* O₂Si-back-bonded Si dangling bond near the SiO2/Si(110) interface, 1.4 Å into the amorphous SiO2 from interface 1, total charge 0, reaction: Si• + NH3 → Si-NH2 + H: r²SCAN+rVV10 + transition-state theory with a kT/h prefactor (remark: one path at one site in one model; the bonds that change differ from those named; the released atom ends up bonded, not free; only one step of a longer route, starting from an intermediate; not checked against measurements) log10 of the backward rate constant in s⁻¹, including ZPE correction, at 125 °C 6.5, log10 of the backward rate constant in s⁻¹, including ZPE correction, at 400 °C 9.3
* Si4O5N2 on Si(001), Si dangling bond (backed by three Si, a model of the Pb1 centre) near the interface, 1.0 Å into the Si from interface 2, total charge +1, reaction: Si-H → H in one of that atom's back bonds: HSE06 + transition-state theory with a kT/h prefactor (remark: one path at one site in one model; the bonds that change differ from those named; this method missed its lab check) log10 of the backward rate constant in s⁻¹, including ZPE correction, at 125 °C 7.9, log10 of the backward rate constant in s⁻¹, including ZPE correction, at 400 °C 10.2
* a Si dangling bond (backed by two O and one Si) near the interface of SiO2 on Si0.75Ge0.25(110) strained to Si, 1.4 Å into the amorphous SiO2 from interface 1, total charge 0, reaction: Si• + NH3 → Si-NH2 + H: HISS + transition-state theory with a kT/h prefactor (remark: one path at one site in one model; the bonds that change differ from those named; the released atom ends up bonded, not free; only one step of a longer route, starting from an intermediate; not checked against measurements) log10 of the backward rate constant in s⁻¹, including ZPE correction, at 125 °C 5.8, log10 of the backward rate constant in s⁻¹, including ZPE correction, at 400 °C 8.9
* SiO2 on Si0.5Ge0.5(001) strained to the silicon lattice, Si dangling bond (backed by two Si and one Ge, a centre of the Pb family) near the interface, 0.9 Å into the Si0.5Ge0.5 from interface 1, total charge -1, reaction: Si-H + H in a bond of the channel → bare Si + H2: HISS + transition-state theory with a kT/h prefactor (remark: one path at one site in one model; the bonds that change differ from those named; the products have a lower arrangement; the same calculation in HSE06 missed its lab check) log10 of the backward rate constant in s⁻¹, including ZPE correction, at 125 °C 2.6, log10 of the backward rate constant in s⁻¹, including ZPE correction, at 400 °C 7.0